Simulation summary

1. ZrSiO4 in I41/amd, vacancy of Zr, net spin 0 μB at charge 0 and 1 μB at charge -1, in a metastable form at charge -1: DD-r²SCAN (remark: one charge is never the lowest (negative U)) offset ΔQ of the potential energy curve minima for charge states 0 and -1 4.80 amu^½ Å, largest single-atom relaxation between charge states 0 and -1 0.58 Å
2. wurtzite aluminum nitride, Ca_Al-Zr_Al pair, charge +1, spin 1/2, about C1 symmetry, nucleus: Al with 4 N at 1.85 to 1.90 Å, 1.9 Å from the atom with the most spin, the higher in isotropic coupling's size of 2 such: DD-PBE0 on HSE06 geometries ²⁷Al CQ 6.63 MHz, spin density integrated over the atom's Voronoi cell -0.005 electrons
3. 4H-silicon carbide in P6_3mc, As_Si-Mg_Si pair, 4H polytype, charge 0, spin 1/2, on the quasi-cubic site of Si and the quasi-cubic site of Si, about C1 symmetry, nucleus: Si with 4 C at 1.85 to 1.89 Å, 1.85 Å from the atom with the most spin, the lower in isotropic coupling's size of 2 such: DD-PBE0 on HSE06 geometries (remark: the isotropic part lacks core polarization) isotropic HFCC of ²⁹Si 26.2 MHz, ²⁹Si anisotropic HFCC A_aniso (A∥ = A_iso + 2A_aniso) 0.50 MHz
4. rocksalt magnesium oxide, B_Mg-N_O pair, charge -1, spin 1/2, about Cs symmetry, nucleus: O with 5 Mg at 1.97 to 2.05 Å, 2.89 Å from the atom with the most spin: DD-PBE0 on HSE06 geometries (remark: this charge is never the stable one) ¹⁷O isotropic hyperfine coupling constant -34.5 MHz, ¹⁷O anisotropic HFCC A_aniso (A∥ = A_iso + 2A_aniso) -4.37 MHz, eQV_zz/h at the ¹⁷O nucleus 1.66 MHz, spin density integrated over the atom's Voronoi cell 0.039 electrons
5. SiGe (F-43m) with a substitutional zinc concentration of 1.5×10²¹ cm⁻³ (6.25% of the germanium sublattice), atomically ordered alloy, neutral dopants on a regular lattice, r2SCAN cell of the dopant-free crystal, SOC off: TASK on r²SCAN geometries (remark: not checked against measurements) valence band maximum relative to the Fermi level in the undoped crystal with the same hole density and a uniform neutralising background 0.739 eV
6. α-gallium nitride, Ca_Ga-F_N pair, charge 0, spin 1/2, about C1 symmetry, nucleus: N with 4 Ga at 1.95 to 1.96 Å, 1.96 Å from the atom with the most spin: DD-PBE0 on HSE06 geometries (remark: this charge is never the stable one) isotropic part of the nitrogen-14 hyperfine tensor 19.1 MHz, ¹⁴N dipolar HFCC A_dip (A∥ = A_iso + 2A_dip) 2.21 MHz, e²Qq/h (¹⁴N) 0.10 MHz, spin density integrated over the atom's Voronoi cell 0.047 electrons
7. second intermediate in the aqueous cleavage of the Si-N bond of Si(NH2)(OH)2-NH2 (a cluster model of silicon nitride) by HO2⁻ (keeping its O-O bond), 3 further explicit waters, etchant at 1 mol/L, associative path; at this point: adduct: B3LYP-D4/C-PCM Si(central)–N(leaving) bond length 2.033 Å
8. HfO2 in Pca21, Si on Hf's site next to interstitial O, charge +2, at a 3-fold site of O, C1 symmetry, local vibrational mode: the 3rd highest of 4: HSE06 at r²SCAN's lattice (remark: its lab check passed, but had no case like this) harmonic vibrational frequency 893 cm-1
9. NiAl in Pm-3m, dissolved Nb, rich limits set by the pure elements or spontaneous vacancies, ignoring other compounds: optB86b-vdW on r²SCAN geometries (remark: the same calculation in r2SCAN missed its lab check; this route is in doubt) activation energy for Ni-vacancy-mediated diffusion at equilibrium under Ni-rich conditions, referenced to the most stable site 5.81 eV, Q (V_Al mechanism, equilibrium, Ni-rich, from the most stable site) 2.36 eV, Q (V_Ni mechanism, equilibrium, Al-rich, from the most stable site) 2.62 eV, activation energy for Al-vacancy-mediated diffusion at equilibrium under Al-rich conditions, referenced to the most stable site 3.43 eV
10. the gas-phase oxidative addition CoCl2 + H2O → CoH(OH)Cl2: ωB97X-D3(BJ) (remark: a species has a lower, rearranged form) charge on the cobalt centre in the product by Hirshfeld partitioning 0.33 e
11. loss of I from SiH2I2* giving SiH2I* + I* on Si-terminated MnP-type RhSi(011), axes b < a < c, pre-dosed with 12.6 Si per nm², in-plane cell area 1.58 nm²: optB88-vdW//rev-vdW-DF2 (remark: the same calculation in rev-vdW-DF2 missed its lab check on clean surfaces' barriers; the search may have missed a lower arrangement of the layer; it binds differently on the clean surface) transition-state destabilisation relative to the clean surface, both energies referenced to the gas (positive = less stable) -0.11 eV
12. F⁻-induced Si–C bond scission in Si(CH3)(OH)2–CH3 (low-k SiCOH cluster model) in aqueous solution, 3 further explicit H2O molecules, [etchant] 1 M, other than the lowest path found, dissociative pathway: LC-ωPBE-D3(BJ)/SMD//B3LYP-D4 (remark: this method missed its lab check; rough, as a constrained structure stands in for a saddle) maximum Gibbs energy rise from the reactants or any minimum to a later transition state at 25 °C 209.1 kJ/mol
13. Hf(NEtMe)4 adsorbed on hydroxylated bixbyite In2O3(111), with 3.4 bridging OH per nm², molecular adsorption, coverage 0.56 nm⁻²: rev-vdW-DF2//r²SCAN+rVV10 (remark: not checked against measurements; at best metastable, as a reacted form is lower in r2SCAN+rVV10; a bond of the surface opens) ΔE_ads (negative means binding) -1.40 eV
14. (0001) surface of ruthenium with every fcc hollow occupied by one hydrogen atom, O atom (in C8H21HfO4; bonded to C and Hf; O-C 1.40 Å, O-Hf 1.91 Å) of reacted Hf(OEt)4 (turned into C8H21HfO4 (with H from the slab, on Ru)), adsorbate coverage of 0.63 per nm²: RPBE ΔSCF on r²SCAN+rVV10 geometries (remark: its lab check passed, but had no case like this; other products may be lower) O 1s binding energy (referenced to the Fermi level, calibrated to one measured line) 530.79 eV
15. Si(111) with a full monolayer of OH in on-top sites, surface Si atom (bonded to O and 2 Si, and to O of the adsorbate; 1.4 Å below the adsorbate-free surface's top heavy atom) beside reacted MoO2Cl2 (split into Cl2MoO (on O) and O (on Si)), adsorbate coverage of 0.87 per nm²: r²SCAN on r²SCAN+rVV10 geometries (remark: an idealized termination; other products may be lower) ground-state Bader charge of Si 1.43 e, Bader charge on Si in the core-hole state, including the charge of the hole 0.77 e
16. an O vacancy near the interface of HfO2 on Ga-terminated GaAs(001), 0.4 Å into the amorphous HfO2 from interface 2, the lower cation-terminated (001) face of GaAs against HfO2, at a site bonded to 2 Ga + 1 Hf: HSE06 hybrid DFT (remark: one site in one model; shallow levels aren't counted; a lower structure may be missing) stable defect charge at EF − EV = 0, with EV that of GaAs 2 e, stable charge state at the CBM of GaAs 0.00 e